DFT results

According to rev-vdW-DF2 on r2SCAN+rVV10 geometries, one Kr atom in amorphous-phase Al2SiO5 (at one cell's lowest site, centred 2.42 Å from the nearest atom of the undisturbed glass, closest contact Kr to O 2.79 Å) (remark: not checked against measurements; a learned potential made the glass; bonds of the glass change) has a dissolution energy (referenced to the free gas, negative if favorable) of 0.66 eV.

At the transition-state theory on r2SCAN+rVV10 level, the reaction Si-N + CH3OH → Si-OCH3 + H-N of one molecule with one Si-N bond in amorphous SiOCN with 11% H (modelled as Si40O40N18C10H14) (at one 1.72 Å bond picked for a low transition state, with the attacked Si bonded to 1 O and 3 N, and the leaving N to 1 H and 2 Si at angles of 116° and 116° to the bond) (remark: not checked against measurements; the glass is a bond-switching model; the attacked bond doesn't fully break; no tunnelling or back reaction) shows a common logarithm of the preexponential factor A in s⁻¹ (T = 900 °C, zero-point contribution included) of 13.2.

At the DD-PBE0 on HSE06 geometries level, Al on In's site next to N on O's site in bixbyite In2O3 in Ia-3 (charge 0, spin 1/2, on the In site with 6 O at a mean 2.18 Å, about C1 symmetry, nucleus: N with 1 Al at 2.01 Å and 3 In at 2.16 to 2.47 Å, part of the defect and with the most spin) shows an isotropic part of the nitrogen-14 hyperfine tensor of 21.8 MHz, a ¹⁴N anisotropic hyperfine constant b (A∥ = a + 2b) of 36.1 MHz, a ¹⁴N quadrupole coupling constant e²qQ/h of 5.47 MHz and a site spin magnetisation (Voronoi-cell integration) of 0.823 electrons.

At the HSE06 ΔSCF on r2SCAN+rVV10 geometries level, a C atom (bonded to O and 2 C) of intact adsorbed hexafluoroacetylacetone (enol) on hydroxylated monoclinic HfO2(001) surface (7.6 bridging OH/nm²) (coverage 0.95 per nm²) (remark: not checked against measurements; at best metastable, as a reacted form is lower) shows a C 1s BE shift from the C site in an isolated Hhfac molecule coordinated to O and 2 C (adjacent non-hydrogen atoms at 1.31, 1.36 and 1.52 Å) of -2.50 eV.

At the LAK on r2SCAN geometries level, an O atom (bonded to 1 In, 1 Ga and 2 Zn at 1.93 to 2.07 Å) in amorphous 1:2:1 indium-gallium-zinc oxide (defect-free, quenched sample 8) (remark: such values missed their lab check; a learned potential made the glass) shows a nuclear quadrupole coupling constant C_Q of ¹⁷O of 2.73 MHz.

At the HSE06 on r2SCAN geometries level, a Ga atom (bonded to 4 O; 2.91 Å from the defect) at an O vacancy (charge +2; the missing O was bonded to 3 Ga; nearest metals Ga at 1.8 Å, Ga at 2.4 Å, Ga at 2.6 Å, Ga at 2.9 Å and Ga at 3.3 Å) in amorphous GaZnO_x (Ga/Zn = 5/1) (remark: such values missed their lab check; a learned potential made the glass; includes a lasting rearrangement of the glass) shows a C_Q (e²qQ/h) of ⁷¹Ga of 26.4 MHz.

At the r2SCAN level, boundary diffusion of the substitutional-Mn/Al-site-vacancy pair along the Σ3 (111) symmetric tilt boundary with [1-10] tilt axis in CsCl-type IrAl (remark: not checked against measurements) shows a migration barrier along [1-10] of 1.38 eV, a migration barrier along [11-2] of 1.38 eV, a minimum migration barrier over directions, relative to the bulk value of -1.75 eV and a migration barrier in the easiest direction minus the bulk's, plus the segregation energy of 0.08 eV.

At the r2SCAN+rVV10//rev-vdW-DF2 level, cyclo[CCHCHCHCH] adsorbed on Al-terminated Ni2Al3(10-11) (remark: the same calculation in rev-vdW-DF2 missed its lab check) shows an E_form using CH4 gas and H2 gas as references of 5.51 eV.

According to r2SCAN-D4//ωB97X-D3(BJ), the gas-phase dissociative ionization e⁻ + Hf(vinyl)(NMe2)3 → Hf(NMe2)3 + C2H3⁺ + 2 e⁻ (remark: not checked against measurements) has a thermochemical threshold Eth(0 K) of 12.39 eV.

According to r2SCAN+rVV10//rev-vdW-DF2, CHOH* on Rh(211) at an EtCp precoverage of 1.7 nm⁻² (1.78 nm² cell) (remark: the same calculation in rev-vdW-DF2 missed its lab check on clean surfaces; the slab's lower magnetic state isn't used) has a formation energy E_f with respect to gaseous CH4, H2O and H2 of 0.74 eV.

At the PBEsol on rescaled r2SCAN geometries level, tetragonal Al3Zr (zirconium trialuminide) in No. 139 (D023 structure) (remark: not checked against measurements) shows a bulk ballistic G/A along [1-10] (T = 300 K) of 0.435 ×10¹⁵ S/m².

At the r2SCAN level, the Sc_Ga-O_N complex in alpha-gallium nitride (charge +1, atom: Sc with 3 N at 2.04 to 2.06 Å and 1 O at 2.08 Å, part of the defect) shows a ground-state Bader charge of Sc of 1.90 e.

At the HSE06 on r2SCAN geometries level, an O atom (bonded to 3 In; 2.91 Å from the defect) at an O vacancy holding one H (charge -1; as H on metal; the missing O was bonded to 3 In and 1 Ga; nearest metals In at 2.2 Å, In at 2.6 Å, Ga at 2.7 Å, In at 2.8 Å and In at 3.3 Å) in amorphous 5:1:6 indium-gallium-zinc oxide (remark: such values missed their lab check; a learned potential made the glass; it may ionize in a larger cell; metals trap two of the electrons, and in HSE06 such forms are almost never as stable as charge +1) shows a nuclear quadrupole coupling constant C_Q of ¹⁷O of 5.77 MHz.

At the r2SCAN level, an O atom (bonded to 2 In and 1 Zn; to 3 In and 1 Zn without the defect; 3.12 Å from the defect) at interstitial H (charge +1; as a hydroxyl; nearest metals In at 2.5 Å, In at 2.6 Å, Zn at 2.7 Å, In at 2.8 Å and Zn at 2.9 Å) in amorphous In-Zn oxide (In:Zn = 2:1) (remark: such values missed their lab check; a learned potential made the glass) shows a nuclear quadrupole coupling constant C_Q of ¹⁷O of 2.72 MHz and an electric-field-gradient (EFG) asymmetry η of 0.80.

At the B3LYP-D4/C-PCM level, the first intermediate in the aqueous oxidation of the Si-C bond of SiF3-CH2SiH3 (a cluster model of SiC or SiCO) by HO2⁻ (3 further explicit waters, etchant at 1 mol/L, multistep oxidation; at this point: adduct) shows a Si–C(leaving group) distance of 1.874 Å, an internuclear separation R(Si–O) of the new bond of 1.789 Å and a ∠(new bond, bond to LG) of 88 degrees.

At the rev-vdW-DF2 level, a parallel bilayer of H-WTe2 midway between AbA BcB and AbA CaC stacking (sites lettered from the bottom, anions in capitals) (remark: not checked against measurements; sensitive to the choice of valence shells) shows a total energy referenced to the AbA BcB-stacked structure of 21.51 meV per unit cell and an interlayer distance between facing atomic planes of 3.607 Å.